Calculations on the conversion of H3PO4 and SiH2(OH)(GeH3) to H2O and P(O)(OH)2(OSiH2GeH3) in an aqueous medium (1 M in pure H2O, no dissociation, no explicit solvent waters) with ωB97M-V/C-PCM//B3LYP-D4 (remark: checked against only a few measurements) yield a Gibbs free energy of reaction at 25 °C of 6.5 kJ/mol.
With hybrid DFT (HSE06), we obtain for As on Bi's site in BiSbTe3 [P2/m] (an ordered alloy, with the pure elements as reservoirs) (remark: an unsure finite-size correction; not checked against measurements) a defect formation enthalpy with the Fermi energy at midgap of 0.76 eV, a q minimizing the formation energy E_f(q) at E_F = E_g/2 above the VBM of 0.00 e and a formation energy (charge 0, Fermi level at VBM) of 0.76 eV.
Calculations on CH3OH(ads) → CH2OH(ads) + H(ads) on Mo(321) at a CO precoverage of 9.0 nm⁻² (supercell area of 1.11 nm²) with r²SCAN+rVV10//rev-vdW-DF2 (remark: not checked against measurements; the layer rearranges into a higher form than its reference, and a lower one may exist; the layer has a lower arrangement that the search missed; the search may have missed a lower arrangement of the layer) yield a reaction energy for separately adsorbed reactants and products of 0.17 eV.
Calculations on Zr randomly substituted for Ru in Ru [P63/mmc] (c = 6.2/100 per lattice site, no phonons, direction-averaged) with PBEsol + Kubo-Greenwood yield an electrical resistivity in the T → 0 limit of 27.4 μΩ·cm and a residual resistivity per unit defect concentration of 4.4 μΩ cm per % of sites.
Calculations on the reaction O-SnMe3* + NH3 → O-SnMe2(NH2)* + CH4 (co-reactant's ligand exchange; following O-H* + SnMe4 → O-SnMe3* + CH4; the grafted Sn is bonded to one O of the surface) on α-cristobalite SiO2(101) with 4.9 single silanols per nm² (1.63 nm² cell) with RPBE//r²SCAN+rVV10 (remark: r2SCAN+rVV10 missed its lab check on barriers; a higher saddle may lie on the way) yield an activation energy from the adsorbed state of 1.90 eV, an E(TS) − E(separated reactants) of 1.59 eV and a reverse activation energy (largest rise from a minimum to a saddle point) of 2.09 eV.
Calculations on the gas-phase oxidative addition IrCl(CO)2 + CH3CH2I → Ir(C2H5)ClI(CO)2 with transition-state theory with Eckart tunneling on r²SCAN-D4//ωB97X-D3(BJ) (remark: the same calculation in ωB97M-V missed its lab check on rates; may be far slower at low pressure; backside and radical paths weren't searched) yield a log₁₀ of the second-order rate constant (cm³ molecule⁻¹ s⁻¹) in the infinite-pressure limit at 100 °C of -15.4, a log₁₀ of the second-order rate constant (cm³ molecule⁻¹ s⁻¹) in the infinite-pressure limit at 200 °C of -15.4, a log₁₀ of the second-order rate constant (cm³ molecule⁻¹ s⁻¹) in the infinite-pressure limit at 300 °C of -15.3 and a log₁₀ of the second-order rate constant (cm³ molecule⁻¹ s⁻¹) in the infinite-pressure limit at 400 °C of -15.3.
Calculations on Zn_Al at the Al core of the 30° Shockley partial dislocation in aluminum arsenide (AlAs) [F-43m] (Burgers vector 1/6⟨112⟩, line along ⟨110⟩, glide plane (111), core structure: glide set, with its core atoms paired along the line, one defect per 16.1 Å of line) with DFT (r2SCAN) (remark: this method missed its lab check in Si; includes the potential of a charged line, which depends on the cell) yield an E_b to the dislocation (E_b > 0 attractive), E_F at midgap, q_core = +1, q_bulk = -1 of 0.68 eV and a binding energy to the dislocation in charge state -1 (positive = attractive) of -0.03 eV.
With DFT (r2SCAN), we obtain for Al(Zn) in wurtzite ZnO [P63mc] (trigonal C_3v center, charge q = +1) an average distance between the defect Al atom and 4 neighboring O atoms of 1.791 Å and a net spin magnetic moment of 0 Bohr magnetons.